Computed values

Calculations on W<sub>6</sub>Ni<sub>9</sub>Be<sub>14</sub> (space group No. 225) (spin polarisation off) with r2SCAN yield a ρ of 10.15 g/cc, a cohesive energy of 5.17 eV/atom and a N(E<sub>F</sub>) of 0.508 per eV per atom.